Computed values

AgMoNb2Ru4 (P4/mmm, tetragonal) / MACE-MPA-0 (machine-learned potential) / G_Hill: 71.16 GPa / E_Hill: 194.4 GPa / elastic modulus C11: 335.3 GPa / elastic modulus C12: 163.6 GPa / elastic modulus C13: 225.3 GPa / elastic modulus C33: 280.6 GPa
PdSr2 (I4/mmm, tetragonal) / SevenNet-l3i5 (machine-learned potential) / G_Hill: 11.47 GPa / E_Hill: 30.25 GPa / elastic modulus C11: 50.20 GPa / elastic modulus C12: 12.52 GPa / elastic modulus C13: 16.69 GPa / elastic modulus C33: 59.25 GPa